1. tetragonal Mg4PdAg (No. 123): GGA-PBEsol N(E) within ~0.2 eV of EF 0.344 states/eV per atom, ħω_p (directional average) 7.290 eV, basal-plane Drude plasma energy ħω_p 7.359 eV, free-carrier plasma energy in the c direction 7.150 eV, ⟨ρλ⟩ (orientational average) 10.09 10⁻¹⁶ Ω m², ρλ perpendicular to the c-axis 9.686 10⁻¹⁶ Ω m²
2. hexagonal Li5Se (No. 189): r2SCAN meta-GGA N(E) within ~0.2 eV of EF 0.353 states/eV per atom, ħω_p (directional average) 2.791 eV, basal-plane Drude plasma energy ħω_p 2.825 eV, free-carrier plasma energy in the c direction 2.721 eV, ⟨ρλ⟩ (orientational average) 24.68 10⁻¹⁶ Ω m², ρλ perpendicular to the c-axis 23.80 10⁻¹⁶ Ω m²